Computed values

According to r²SCAN+rVV10, wurtzite GaN with Sr on 12.5% of the cation sites and Zr on 12.5% of the cation sites (stress-free, one quasi-random Ga36Sr6Zr6N48 cell) has an effective coordination number (ECN) of Ga of 3.9, an average bond distance of Ga to its bonded neighbors of 1.962 Å, an effective coordination number (ECN) of Zr of 4.0, an average bond distance of Zr to its bonded neighbors of 2.076 Å, an effective coordination number (ECN) of Sr of 4.1 and an average bond distance of Sr to its bonded neighbors of 2.408 Å. At the r²SCAN+rVV10 level, non-polar orthorhombic (Pbcn) HfO2 with Ga on 12.5% of the cation sites and Nb on 12.5% of the cation sites (stress-free, one quasi-random Hf24Ga4Nb4O64 cell) shows an effective coordination number (ECN) of Ga of 5.5, an average bond distance of Ga to its bonded neighbors of 1.999 Å, an effective coordination number (ECN) of Hf of 5.8, an average bond distance of Hf to its bonded neighbors of 2.074 Å, an effective coordination number (ECN) of Nb of 5.5 and an average bond distance of Nb to its bonded neighbors of 1.977 Å. At the r²SCAN+rVV10 level, GaN in the NaCl (B1) structure containing 4.17% indium on the metal sites (unstressed, disorder represented by a single Ga46In2N48 quasirandom cell) shows an effective coordination number (ECN) of Ga of 6.0, an average bond distance of Ga to its bonded neighbors of 2.110 Å, an effective coordination number (ECN) of In of 6.0, an average bond distance of In to its bonded neighbors of 2.211 Å, an effective coordination number (ECN) of N of 6.0 and an average bond distance of N to its bonded neighbors of 2.113 Å. At the r²SCAN+rVV10 level, polar orthorhombic (Pca21) Hf0.5Zr0.5O2 with Ga on 6.25% of the cation sites and compensating vacancies on 1.56% of the O sites ((111) film at +1% biaxial strain, one quasi-random Hf15Zr15Ga2O63 cell) shows an effective coordination number (ECN) of Ga of 5.0, an average bond distance of Ga to its bonded neighbors of 1.973 Å, an effective coordination number (ECN) of Hf of 6.6, an average bond distance of Hf to its bonded neighbors of 2.132 Å, an effective coordination number (ECN) of Zr of 6.5 and an average bond distance of Zr to its bonded neighbors of 2.140 Å. According to r²SCAN+rVV10, monoclinic (P21/c) Hf0.5Zr0.5O2 with Ga on 6.25% of the cation sites and Ta on 6.25% of the cation sites (stress-free, one quasi-random Hf14Zr14Ga2Ta2O64 cell) has an effective coordination number (ECN) of Ga of 5.3, an average bond distance of Ga to its bonded neighbors of 2.003 Å, an effective coordination number (ECN) of Hf of 6.7, an average bond distance of Hf to its bonded neighbors of 2.124 Å, an effective coordination number (ECN) of Zr of 6.6 and an average bond distance of Zr to its bonded neighbors of 2.132 Å. According to r²SCAN+rVV10, Gd-doped layered hexagonal GaN (16.7% of cation sites, layers held flat) (+3% biaxial strain relative to the wurtzite phase's (0001) plane, one Ga40Gd8N48 SQS cell) has an effective coordination number (ECN) of Ga of 3.4, an average bond distance of Ga to its bonded neighbors of 1.932 Å, an effective coordination number (ECN) of Gd of 4.5, an average bond distance of Gd to its bonded neighbors of 2.256 Å, an effective coordination number (ECN) of N of 3.1 and an average bond distance of N to its bonded neighbors of 1.951 Å. According to r²SCAN+rVV10, zinc blende GaN with Ti on 18.8% of the cation sites and compensating vacancies on 6.25% of the cation sites (stress-free, one quasi-random Ga36Ti9N48 cell) has an effective coordination number (ECN) of Ga of 4.0, an average bond distance of Ga to its bonded neighbors of 1.944 Å, an effective coordination number (ECN) of Ti of 3.8, an average bond distance of Ti to its bonded neighbors of 1.908 Å, an effective coordination number (ECN) of N of 3.7 and an average bond distance of N to its bonded neighbors of 1.936 Å.